polar orthorhombic HfO2 (Pca2_1), oxygen divacancy, q = +1, S = 1/2, 3-fold and 4-fold coordinated O sites with mean Hf–O distances of 2.10 and 2.18 Å, approximate C1 symmetry / r²SCAN on HSE06 geometries (remark: the electron may be partly the host's own) / N↑ − N↓ summed over all Hf atoms: 0.68 electrons / N↑ − N↓ summed over all O atoms: 0.32 electrons
amorphous SiO2 with 4.1 OH per nm², band of the symmetric Si-Cl stretch of Cl bonded to Si (mixed with the skeletal bend at SiH bonded to two Cl and O; one mode per cell) at the reacting site before the step O-SiHCl2* + H2O → O-SiHCl(OH)* + HCl (earlier: SiHCl3 binds at O-H and loses Cl as HCl), 1.5 nm² cell / PBEsol (remark: not checked against measurements; one small patch, and a learned potential made the glass; less sure, as it couples to atoms that were held) / IIR per cell (E ⊥ surface): 0.2 km/mol
aqueous protolytic equilibrium [Ni(C2H8N2)(H2O)4]²⁺ ⇄ [Ni(C2H8N2)(OH)(H2O)3]⁺ + H⁺, ligand, in any protonation state: ethylenediamine / PBE0-D3(BJ)/SMD//B3LYP-D4 with 12 explicit outer waters (remark: the same calculation in ωB97M-V/SMD missed its lab check; the method's mean absolute error on like measurements is 2.2 log units) / acidity constant pK_a at 25 °C: 7.0
NaPt3O4 (Pm-3n), r2SCAN-relaxed structure / r²SCAN + Boltzmann transport with a constant mean free path (remark: this method missed its lab check; the bands' parts of the mean Hall coefficient nearly cancel, so unequal scattering could change even its sign) / 1/(e·abs(mean RH)) at 295 K: 52.4 ×10²² cm⁻³ / Hall-effect mobility at 295 K per nm of carrier mean free path: 0.0524 cm²/(V s)
InMe3 adsorbed on a free monolayer of h-BN, molecular adsorbate, areal density 0.74 nm⁻² / rev-vdW-DF2//r²SCAN+rVV10 (remark: not checked against measurements) / adsorption energy (negative if bound): -0.52 eV
amorphous InGaZnO4 (a-InGaZnO4), O atom (bonded to 2 In and 1 Ga; 2.50 Å from the defect) at interstitial H (charge -1; as H on metal; nearest metals In at 1.9 Å, In at 2.2 Å, Ga at 2.6 Å, Ga at 2.6 Å and Zn at 2.8 Å) / HSE06 on r²SCAN geometries (remark: such values missed their lab check; a learned potential made the glass; usually not the lowest form at this charge) / ¹⁷O quadrupolar coupling constant C_Q: 4.78 MHz
H-passivated Si(001)-(2×1) with −1.5% biaxial in-plane strain, reaction Si2H6(g) + H* → SiH3* + SiH4(g) (exchange with a surface group; the molecule's Si atom gives one of its own H atoms to the leaving group, and takes the surface's) at a surface Si atom, 2.29 nm² simulation cell / HSE06-D3(BJ)//r²SCAN+rVV10 (remark: not checked against measurements) / E_ads of the unreacted molecule (negative = bound): -0.51 eV / reaction energy from separated reactants to separated products: -0.39 eV / energy of the adsorbed products relative to the separated reactants, before desorption: -0.60 eV / ΔE_des of the gaseous product: 0.21 eV
amorphous GaZnO_x (Ga/Zn = 1/5), O atom (bonded to 4 Zn at 1.93 to 2.06 Å), quenched, defect-free, sample ID 1 / LAK on r²SCAN geometries (remark: such values missed their lab check; a learned potential made the glass) / ¹⁷O quadrupolar coupling constant C_Q: 3.06 MHz
H2* + F* → HF* + H* on Mo(321) / harmonic transition-state theory on RPBE//rev-vdW-DF2 / base-10 logarithm of the per-site forward rate constant in s⁻¹ at 200 °C and unit coverages: -1.1 / base-10 logarithm of the per-site forward rate constant in s⁻¹ at 300 °C and unit coverages: 1.4 / base-10 logarithm of the per-site forward rate constant in s⁻¹ at 400 °C and unit coverages: 3.1 / log10 of the reverse reaction rate per site in s⁻¹ at unit coverages and 300 °C: 9.8
β-Si3N4 (P63/m), interstitial Rh, net spin 1 μB at charge -2 and 0 μB at charge -3 / HSE06 (remark: one charge is never the lowest (negative U); the same atoms are lower as another defect; such barriers missed their lab check, and real ones can be far lower) / classical activation energy for electron capture at charge -2, from the CC diagram: 0.01 eV / Marcus barrier for electron capture in charge state -2: 0.03 eV
In-doped rocksalt GaN with 41.7% of the cation sites substituted, fully relaxed, single Ga28In20N48 SQS / r²SCAN+rVV10 (remark: this method missed its lab check) / ΔE relative to wurtzite: 660.2 meV per formula unit
amorphous GaZnO_x (Ga/Zn = 5/1), O atom (bonded to 2 Ga and 1 Zn; to 3 Ga and 1 Zn without the defect; 2.82 Å from the defect) at interstitial H (charge -1; as a hydroxyl; nearest metals Zn at 2.4 Å, Ga at 2.4 Å, Ga at 2.9 Å, Ga at 3.1 Å and Ga at 3.6 Å) / r2SCAN (remark: such values missed their lab check; a learned potential made the glass; metals trap two of the electrons, and in HSE06 such forms are almost never as stable as charge +1; includes a lasting rearrangement of the glass) / ¹⁷O quadrupolar coupling constant C_Q: 5.60 MHz / asymmetry ηQ of the quadrupole coupling tensor: 0.40